compound, space group, theory, result
GaBiO, R3̄m, r2SCAN meta-GGA, calculated band gap 0.0 eV
CoNiAl2, Pmma, PET-OMat-S (machine-learned potential), V/N 12 Å^3/atom